Calculated properties

We ran r²SCAN+U on Li2FeCl5 [C2/c] and found that its ΔHf is -1.53 eV per atom.

We ran PBE on Au2Ba [#62] and found that its ΔHf is -0.61 eV per atom.

When Ac2MnMoO6 [P-1] is calculated with r²SCAN+U, the ΔHf is -2.96 eV per atom.

We ran HSE06 on CuNiO6Te2 [#11] and found that its ΔHf is -0.97 eV per atom.